| Compound | Case | Functional | Remark | Result |
|---|---|---|---|---|
| gas-phase protolysis TaH3Cp2 + CH3SH → TaH3(CH3S)Cp + CpH | - | ωB97X-D3(BJ) | - | ΔS_rxn at 298 K and 1 bar 18.0 J/(mol K); ZPE contribution to the enthalpy of reaction -0.1 kJ/mol |
| gas-phase oxidative-addition pathway from CuI + CH3CH2I to Cu(C2H5)I2 | - | ωB97X-D3(BJ) | a species has a lower, rearranged form; the path may end in a higher isomer of the product; a species is a high-lying triplet, not what would really form | ΔS_rxn at 298 K and 1 bar -104.7 J/(mol K); ZPE contribution to the enthalpy of reaction -8.6 kJ/mol |
| gas-phase oxidative-addition pathway from CoH(PF3)3 + SiH4 to CoH2(SiH3)(PF3)3 | - | ωB97X-D3(BJ) | - | ΔS_rxn at 298 K and 1 bar -155.0 J/(mol K); ZPE contribution to the enthalpy of reaction 10.1 kJ/mol |
| ligand redistribution Hf(CH3O)2(CH3)2(g) + Al(CH3)3(g) → Hf(CH3O)(CH3)3(g) + Al(CH3O)(CH3)2(g) | - | ωB97X-D3(BJ) | - | ΔS_rxn at 298 K and 1 bar 6.6 J/(mol K); ZPE contribution to the enthalpy of reaction -2.2 kJ/mol |
| gas-phase oxidative-addition pathway from PtCl2(CO) + SiHCl3 to PtH(SiCl3)Cl2(CO) | - | ωB97X-D3(BJ) | a species has a lower, rearranged form | ΔS_rxn at 298 K and 1 bar -172.8 J/(mol K); ZPE contribution to the enthalpy of reaction 3.8 kJ/mol |
| gas-phase reaction MoI4 + NH3 → MoI3(NH2) + HI | - | PBE0-D3(BJ) | not checked against measurements | entropy of reaction at 298 K and 1 bar 21 J/(mol K) |
| gas-phase abstraction by atomic Cl from Co(tmeda)Cl2, giving Co(CH3N(CH2)CH2CH2N(CH3)CH3)Cl2 and HCl | tmeda: tetramethylethylenediamine | ωB97X-D3(BJ) | spin-contaminated | ΔS_rxn at 298 K and 1 bar 15.3 J/(mol K); ZPE contribution to the enthalpy of reaction -14.3 kJ/mol |
| silyl-transfer reaction W(CH3)6 + Si2H6 → W(SiH3)(CH3)5 + SiH3CH3 in the gas phase | - | ωB97X-D3(BJ) | - | ΔS_rxn at 298 K and 1 bar 5.0 J/(mol K); ZPE contribution to the enthalpy of reaction 2.7 kJ/mol |
| the gas-phase reaction Hf(CH3O)(MeCp)2(CH3) + cyclo[NHSiH2NHSiH2] → Hf(NHSiH2NHSiH2(cyclo[C(CH3)CHCHCHCH]))(CH3O)(MeCp)(CH3) | second reactant: a molecular model of a silazane ring of two Si; surface modeled: silicon nitride | ωB97X-D3(BJ) | the new group bends back onto the metal, which a surface may not allow; a structure keeps a stray imaginary mode | ΔS_rxn at 298 K and 1 bar -171.3 J/(mol K); ZPE contribution to the enthalpy of reaction 2.0 kJ/mol |
| the gas-phase protolysis In(OH)2F + H2O → In(OH)3 + HF | - | ωB97X-D3(BJ) | - | ΔS_rxn at 298 K and 1 bar -11.4 J/(mol K); ZPE contribution to the enthalpy of reaction -2.0 kJ/mol |
| the gas-phase ligand exchange Pt(acac)2 + BCl3 → Pt(acac)Cl + BCl2OC(CH3)(CHC(CH3)(O)) | acac: acetylacetonate | ωB97X-D3(BJ) | - | ΔS_rxn at 298 K and 1 bar 51.8 J/(mol K); ZPE contribution to the enthalpy of reaction -3.5 kJ/mol |
| gas-phase ligand exchange Ni(tmeda)Cl2 + Al(CH3)3 → Ni(tmeda)(CH3)Cl + Al(CH3)2Cl | tmeda: tetramethylethylenediamine | ωB97X-D3(BJ) | a ground state's spin is unsure | ΔS_rxn at 298 K and 1 bar 8.7 J/(mol K); ZPE contribution to the enthalpy of reaction 0.6 kJ/mol |
| gas-phase formation of MoO(CH3O)4 and HCl from MoO(CH3O)3Cl and CH3OH by protonolysis | - | ωB97X-D3(BJ) | - | ΔS_rxn at 298 K and 1 bar -29.3 J/(mol K); ZPE contribution to the enthalpy of reaction -10.6 kJ/mol |
| ligand redistribution SiHCl3(g) + BBr3(g) → SiHBrCl2(g) + BBr2Cl(g) | - | ωB97X-D3(BJ) | - | ΔS_rxn at 298 K and 1 bar 18.5 J/(mol K); ZPE contribution to the enthalpy of reaction 0.2 kJ/mol |
| gas-phase ligand exchange Nb(N(CH3)2)5 + Al(CH3)3 → Nb(N(CH3)2)4(CH3) + Al(N(CH3)2)(CH3)2 | - | ωB97X-D3(BJ) | - | ΔS_rxn at 298 K and 1 bar 21.7 J/(mol K); ZPE contribution to the enthalpy of reaction 2.3 kJ/mol |
| gas-phase ligand exchange Mo(CH2CHCH2)Cp(CO)2 + Al(CH3)3 → Mo(CH3)Cp(CO)2 + Al(CH2CHCH2)(CH3)2 | - | ωB97X-D3(BJ) | - | ΔS_rxn at 298 K and 1 bar 23.7 J/(mol K); ZPE contribution to the enthalpy of reaction -3.0 kJ/mol |
| ligand redistribution MoO2Cl2(g) + BBr3(g) → MoO2BrCl(g) + BBr2Cl(g) | - | ωB97X-D3(BJ) | - | ΔS_rxn at 298 K and 1 bar 14.4 J/(mol K); ZPE contribution to the enthalpy of reaction 0.4 kJ/mol |
| gas-phase formation of In(NH2)3 and HCl from In(NH2)2Cl and NH3 by protonolysis | - | ωB97X-D3(BJ) | - | ΔS_rxn at 298 K and 1 bar -7.8 J/(mol K); ZPE contribution to the enthalpy of reaction -11.1 kJ/mol |
| the gas-phase protolysis Ru(CH2CHCH2)2(cod) + HCl → Ru(CH2CHCH2)(cod)Cl + CH3CHCH2 | cod: 1,5-cyclooctadiene | ωB97X-D3(BJ) | - | ΔS_rxn at 298 K and 1 bar 72.2 J/(mol K); ZPE contribution to the enthalpy of reaction 3.4 kJ/mol |
| formation of SiH3N(CH2)(CH3) and HBr from SiH3N(CH3)2 and a free Br atom via gas-phase abstraction | - | ωB97X-D3(BJ) | - | ΔS_rxn at 298 K and 1 bar 35.4 J/(mol K); ZPE contribution to the enthalpy of reaction -20.5 kJ/mol |
| gas-phase ligand exchange Ni(CH2CHCH2)Cp + SiH2I2 → NiCpI + SiH2ICH2CHCH2 | - | ωB97X-D3(BJ) | - | ΔS_rxn at 298 K and 1 bar 31.3 J/(mol K); ZPE contribution to the enthalpy of reaction -1.7 kJ/mol |
| gas-phase formation of Al(OH)3 and HF from Al(OH)2F and H2O by protonolysis | - | ωB97X-D3(BJ) | - | ΔS_rxn at 298 K and 1 bar -17.4 J/(mol K); ZPE contribution to the enthalpy of reaction -2.0 kJ/mol |
| the gas-phase ligand exchange Mo(CH2CHCH2)Cp(CO)2 + TiCl4 → MoCpCl(CO)2 + Ti(CH2CHCH2)Cl3 | - | ωB97X-D3(BJ) | - | ΔS_rxn at 298 K and 1 bar 48.2 J/(mol K); ZPE contribution to the enthalpy of reaction -6.4 kJ/mol |
| the gas-phase protolysis MoI4 + CH3CH(CH3)OH → Mo(CH3CH(CH3)O)I3 + HI | - | ωB97X-D3(BJ) | - | ΔS_rxn at 298 K and 1 bar -9.2 J/(mol K); ZPE contribution to the enthalpy of reaction -12.9 kJ/mol |